When the reaction C2H5O* → C2H4 + OH* at a full inhibitor layer of ethanol (bound by EtOH → C2H5O* + ½ H2; 6.7 per nm²) on bare W(110) surface (1.48 nm² supercell) is calculated with transition-state theory on rev-vdW-DF2//r2SCAN+rVV10 (remark: r2SCAN+rVV10 missed its lab check on layers' densities and losses; with estimated vibrations), the base-10 logarithm of the forward rate constant in s⁻¹ at 250 °C is 4.6.
When a Pca2_1 HfO₂ (111) slab in vacuum (8 cation layers) (polar axis along c, 4 H₂O adsorbed on each surface and 1 H⁺ transferred from the positive to the negative surface per 45 Å² cell) is calculated with r2SCAN+rVV10 (remark: not checked against measurements), the avg. cation Bader charge, cation layer no. 7 from positive polar face is 2.66 e and the avg. cation Bader charge, cation layer no. 8 from positive polar face is 2.66 e.